DFT results

We ran scalar-relativistic r2SCAN on an isolated pair of neutral F and Hf atoms (lowest electronic state found, classical scattering by the repulsive part of the potential, by centre-of-mass energy) (remark: not checked against measurements) and found that its transport cross-section σtr at E = 100 eV is 2.89 Å², its transport cross-section σtr at E = 300 eV is 1.79 Å², its transport cross-section σtr at E = 1000 eV is 0.956 Å² and its transport cross-section σtr at E = 3000 eV is 0.472 Å². We ran transition-state theory on ωB97M-V//r2SCAN+rVV10 on the reaction O-H* + AlMe2(OiPr) → O-AlMe2* + iPrOH (AlMe2(OiPr) = isopropoxodimethylaluminium) on methylated amorphous SiO2 with 2.8 Si-CH3/nm² and 1.4 OH/nm² (model of SiOCH) (lateral cell area 1.45 nm², under 10 Pa of gas) (remark: not checked against measurements; an upper limit; one patch of a glass that a learned potential made; the slab may have a lower form) and found that its Arrhenius activation energy of the gaseous product's desorption step, 250 °C is 1.34 eV and its log10 k in s⁻¹ for the product desorption step at 250 °C is 5.2. We ran HSE06 on r2SCAN geometries on an O atom (bonded to 3 In; 3.36 Å from the defect) at an O vacancy (charge +2; the missing O was bonded to 2 In and 1 Zn; nearest metals In at 2.1 Å, Zn at 2.2 Å, In at 2.6 Å, In at 3.3 Å and In at 3.4 Å) in amorphous In-Ga-Zn-O (In:Ga:Zn = 10:1:1) (remark: such values missed their lab check; a learned potential made the glass) and found that its C_Q (e²qQ/h) of ¹⁷O is -3.52 MHz. When the zirconium aluminum nitride Zr3AlN in Cmcm (r²SCAN meta-GGA geometry, axes labelled b, c, a from longest to shortest) is calculated with r2SCAN, the G/A (ballistic) across (001) is 0.403 ×10¹⁵ S/m², the G/A (ballistic) across (100) is 0.707 ×10¹⁵ S/m², the G/A (ballistic) across (010) is 0.222 ×10¹⁵ S/m², the G/A (ballistic) across (110) is 0.681 ×10¹⁵ S/m², the G/A (ballistic) across (101) is 0.676 ×10¹⁵ S/m² and the G/A (ballistic) across (011) is 0.358 ×10¹⁵ S/m². We ran r2SCAN on Cl migration by the interstitial mechanism in CuAu-I ordered InGaAs2 in P-4m2 (an ordered alloy, path: the lowest for long-range travel within one plane, charge +1) (remark: not checked against measurements) and found that its migration energy is 1.18 eV. When the gas-phase dissociative ionization e⁻ + SiPhF3 → SiPhF2 + F⁺ + 2 e⁻ is calculated with PBE0-D3(BJ)//ωB97X-D3(BJ) (remark: not checked against measurements), the thermodynamic threshold energy at 0 K is 24.15 eV. When Ga at the Σ5 (310)[001] symmetric tilt grain boundary in fcc Ag (one solute atom per 1.07 nm²) is calculated with r2SCAN (remark: not checked against measurements), the E_seg^FS (substitutional site in bulk Ag → most stable site on either fracture surface, negative = bound) is -0.27 eV. When SiF4 adsorbed on Si-terminated PtSi(011) (axes b < a < c) is calculated with r2SCAN+rVV10//rev-vdW-DF2 (remark: the same calculation in rev-vdW-DF2 missed its lab check), the adsorption energy E_ads (negative = bound) is -0.28 eV and the formation energy taking HF(g), SiH4(g) and H2(g) as reference states is -5.81 eV. When the gas-phase reaction [GaEt]2 → 2 GaEt is calculated with a collision-limit estimate on ωB97M-V//PBE0-D3(BJ) (remark: not checked against measurements; at the collision or kT/h limit), the upper bound on log10(k∞/s⁻¹) at 200 °C is 13.0, the upper bound on log10(k∞/s⁻¹) at 300 °C is 13.1 and the upper bound on log10(k∞/s⁻¹) at 400 °C is 13.1. We ran PBE0-D3(BJ)/SMD//B3LYP-D4 on Si–Si bond cleavage by water in the Si cluster model SiH2(OH)-SiF3 in the aqueous phase (neat H₂O, 3 added explicit H₂O, associative route other than the lowest-lying one located) (remark: this method missed its lab check; the vibrations don't confirm a saddle) and found that its ΔG‡(25 °C, largest rise from reactants or any earlier minimum) is 56.8 kJ mol⁻¹. We ran r2SCAN+rVV10 on monoclinic (P21/c) ZrO2 with La on 6.25% and Al on 6.25% of cation sites and compensating vacancies on 3.12% of O sites (0 GPa, Zr28La2Al2O62 quasirandom supercell, single configuration) and found that its mass density ρ is 5.737 g/cm^3 and its effective IR-active phonon frequency is 331 cm^-1. When the gas-phase reaction BCl3 + H2S → BCl2(SH) + HCl is calculated with PBE0-D3(BJ), the absolute wavenumber of the transition state's imaginary normal mode is 778 cm^-1, the transition-state S-H bond length (bond being broken) is 1.679 angstrom, the transition-state B-Cl bond length (bond being broken) is 2.161 angstrom, the RTS(Cl-H) for bond formation is 1.514 angstrom and the RTS(B-S) for bond formation is 1.947 angstrom. We ran r2SCAN+rVV10 on a C atom (in C2H6Al; bonded to 3 H and Al) of reacted AlMe2Cl (split into C2H6Al (on W) and Cl (on W)) on pristine W(110) (θ = 0.88 nm⁻²) (remark: other products may be lower) and found that its C-H bond distance is 1.09 angstrom, its C-Al bond distance is 1.96 angstrom and its height h above the top non-H atom of the adsorbate-free slab is 3.9 angstrom. When gaseous CH2CHO (name: vinoxy radical) is calculated with binary-encounter-Bethe (BEB) theory on Hartree-Fock orbitals with an ωB97M-V threshold (remark: not checked against measurements), the Maxwell-averaged electron ionisation rate coefficient ⟨σv⟩ at Te = 2 eV is 7.9e-17 m³/s, the Maxwell-averaged electron ionisation rate coefficient ⟨σv⟩ at Te = 3 eV is 7.3e-16 m³/s, the Maxwell-averaged electron ionisation rate coefficient ⟨σv⟩ at Te = 5 eV is 5.4e-15 m³/s and the Maxwell-averaged electron ionisation rate coefficient ⟨σv⟩ at Te = 10 eV is 3.2e-14 m³/s. We ran r2SCAN+rVV10 on monoclinic (P21/c) ZrO2 with Y on 12.5% of the cation sites and Nb on 12.5% of the cation sites (stress-free, one quasi-random Zr24Y4Nb4O64 cell) and found that its average effective coordination number of Y is 6.7, its mean bond length around Y is 2.249 angstrom, its average effective coordination number of Zr is 6.7, its mean bond length around Zr is 2.143 angstrom, its average effective coordination number of Nb is 6.4 and its mean bond length around Nb is 2.042 angstrom. We ran B2GP-PLYP-D3(BJ)//ωB97X-D3(BJ) on the dissociation of CH3CHFCH3 into CH3CHFCH2 and H in the gas phase (parent molecule: 2-fluoropropane) (remark: not checked against measurements) and found that its bond dissociation energy D_0 is 4.28 eV.